AM05 run on Li₆TaBiO₈ (Fmm2, No. 42) (remark: doubtful: it includes the strain energy of another functional's geometry) finished: energy of mixing ΔE_mix (reference states: Li₃BiO₄ and Li₃TaO₄, both in space group I4̄3m) = 0.895 meV atom⁻¹